First-principles data

With r²SCAN with spin-orbit coupling, by independent particles and with the shift to HSE06's gap, we obtain for SnSbSF3 (P1, #1) (gap: HSE06, wavelength: 589, thickness: 500) a spread in the absorption edge across light polarizations with SOC of 0.50 eV, a linear absorption coefficient at a wavelength of 589 nm including spin-orbit effects of 0.00 per μm, a maximum theoretical photovoltaic efficiency of a 500 nm thick absorber layer including spin-orbit coupling of 1.4 %, a high-frequency dielectric constant in the independent-particle approximation with spin-orbit coupling of 4.30 and an Abbe number including spin–orbit coupling of 14.3.
With r²SCAN with spin-orbit coupling, by independent particles and with the shift to HSE06's gap, we obtain for Ca2P2Se6 (P2_1/c, #14) (gap: HSE06, wavelength: 589, thickness: 500) a spread in the absorption edge across light polarizations with SOC of 0.06 eV, a linear absorption coefficient at a wavelength of 589 nm including spin-orbit effects of 0.00 per μm, a maximum theoretical photovoltaic efficiency of a 500 nm thick absorber layer including spin-orbit coupling of 2.4 %, a high-frequency dielectric constant in the independent-particle approximation with spin-orbit coupling of 6.27 and an Abbe number including spin–orbit coupling of 11.6.
With r²SCAN with spin-orbit coupling, by independent particles and with the shift to HSE06's gap, we obtain for KNaSb2S4 (C2) (gap: HSE06, wavelength: 589, thickness: 500) a spread in the absorption edge across light polarizations with SOC of 0.43 eV, a maximum theoretical photovoltaic efficiency of a 500 nm thick absorber layer including spin-orbit coupling of 16.9 % and a high-frequency dielectric constant in the independent-particle approximation with spin-orbit coupling of 6.51.